DFT results

We ran PW91 on TiMo4 (R-3m) (at a pressure of 2 GPa) and found that its electronic density of states near the Fermi level (within about 0.2 eV) is 0.900 states/eV per atom. When SnGeS4 (Cmmm) is calculated with GGA-PBEsol, the electronic density of states near the Fermi level (within about 0.2 eV) is 0.146 states/eV per atom. When InGaAsBi (Pmm2) (in the InGaAsSb lattice) is calculated with GGA-PBE (remark: doubtful), the electronic density of states near the Fermi level (within about 0.2 eV) is 0.067 states/eV per atom. When delta′-niobium(III) nitride (biaxial ε∥ = +0.5%, (0001) plane) is calculated with GGA-PBEsol, the electronic density of states near the Fermi level (within about 0.2 eV) is 0.209 states/eV per atom, the average vF is 4.761 10⁵ m/s, the energy difference ΔE with respect to the unstrained lattice is 1.207 meV per atom and the avg. in-plane stress (+ = tension) is 3.691 GPa. We ran GGA-PBEsol on HfTi2N3 (P-3m1) (biaxially strained by +1.6% in the (11-20) plane, cell otherwise fixed) and found that its electronic density of states near the Fermi level (within about 0.2 eV) is 0.369 states/eV per atom, its energy difference ΔE with respect to the unstrained lattice is 10.43 meV per atom and its avg. in-plane stress (+ = tension) is 10.25 GPa. We ran r²SCAN on hexagonal Ti3Sn and found that its electronic density of states near the Fermi level (within about 0.2 eV) is 0.972 states/eV per atom and its Tm is 1857 K. Experimentally, it has a melting point of 1663 °C (congruent, optical pyrometry incipient melting). When ZrMnAuIn (P4mm) is calculated with PW91, the electronic density of states near the Fermi level (within about 0.2 eV) is 0.734 states/eV per atom, the average vF is 3.510 10⁵ m/s, the spin polarization near the Fermi level is -47.25 % and the highest spin moment of any atom is 3.246 μB. When molybdenum mononitride (P63/mmc) is calculated with GGA-PBE, the electronic density of states near the Fermi level (within about 0.2 eV) is 0.384 states/eV per atom.